Computed values

Compound  Space group  Functional  Heat of formation [eV/atom]
Ti2AgC  P-3m1, trigonal  GGA-PBEsol  -0.5
K8Hg2In5VTe16  I-4m2, tetragonal  r2SCAN+rVV10  -0.8
Li3Ga4SbTe6  R3, rhombohedral  r2SCAN meta-GGA  -0.7
ZrNbSi3Se  Cmcm, orthorhombic  r2SCAN meta-GGA  -0.8
CuNO3  R-3c  r2SCAN+U+rVV10  -0.4
TaIrPd2  I4/mmm, tetragonal  r2SCAN meta-GGA  -0.4
Ni10Pt6SiTe31  P3m1, trigonal  r2SCAN meta-GGA  -0.3
MgHf2TiN4  P4/mmm, tetragonal  OFR2  -1.8